Calculated properties

MoCuAl4 (P4/mmm), W substituting for Mo, 1 in 4 / HSE06 / electronic DOS in a window of about ±0.4 eV centered on the Fermi energy 0.390 states/eV per atom
Cu2HgSiS2Se2(110) surface (No. 42), 11.1 Å thick film / HSE06 / calculated band gap 0.87 eV
SrAuAl (No. 62) / r2SCAN / volume per atom 23.6 A^3/atom
Zr3Cu4Al2 (No. 12) / HSE06 / electronic DOS in a window of about ±0.2 eV centered on the Fermi energy 0.493 states/eV per atom